Calculated properties

crystal, symmetry, system, functional, remark, result
Hf4NbN4, #87, P = 20 GPa, GGA-PBEsol, -, density of states within about 0.2 eV of the Fermi energy 0.305 states/eV per atom
HfTiGe, P-62m, +2% uniaxial strain along [11-20], PET-MAD-S 1.6 (machine-learned potential), -, ΔE vs. the undeformed cell 3.527 meV/atom; uniaxial normal stress (compression negative) 3.135 GPa
Li3Y3Pd2PtSi3, #8, ordered Cm structure, LDA, doubtful: it includes the strain energy of another functional's geometry, configurational energy (Imm2 ordering taken as zero) -0.071 meV/atom
Sn2ZrS4Te2, #164, -, HSEsol, -, computed electronic band gap 0.0 eV
LuAlH6, #166, P = 2 GPa, r²SCAN, -, electron effective mass m* 0.29 m₀
Pb2Mg2SSe3, #99, -, SG4, -, atomic volume 24 Å³ per atom
Sc4Ag4Te7Se, #160, -, GGA-PBEsol, doubtful, harmonic mean of the directional hole effective masses 0.440 m₀
rock-salt AlN, -, +0.75% [001] uniaxial strain, MN12-L, -, harmonic mean of the directional hole effective masses 0.681 m₀
K2SiAsP, #46, -2.4% [001] uniaxial strain, MACE-MPA-0 (machine-learned potential), -, ΔE vs. the undeformed cell 1.686 meV/atom; uniaxial normal stress (compression negative) -0.783 GPa
MnNi6, C2/m, -, LDA, doubtful: it includes the strain energy of another functional's geometry, ΔH_f 0.0 eV per atom
ordered Cs0.75K0.25F, #160, -, r²SCAN, -, ΔH_f -2.9 eV per atom
ScPdGa, #194, -, HSE06, doubtful: it includes the strain energy of another functional's geometry, relative energy E_rel (reference: Pnma structure) 4.43 meV/atom
LiScRhSb, #216, -, SevenNet-0 (machine-learned potential), without LO-TO splitting, highest Γ-point phonon frequency 348 1/cm
Y2AuZn3, P4mm, -, r²SCAN, -, density of states within about 0.2 eV of the Fermi energy 0.610 states/eV per atom
Si2H2Cl4, #14, P = 2 GPa, r2SCAN+rVV10, -, maximum first-shell bond length around chlorine 2.046 angstrom; volumetric strain -13.56 %
BaSbO3, C2/m, -, LDA, doubtful, harmonic mean of the directional hole effective masses 0.643 m₀